DFT results

DFT (LDA) run on MgSrPdAg in R3m, rhombohedral finished: V/N = 22.9 Å³/atom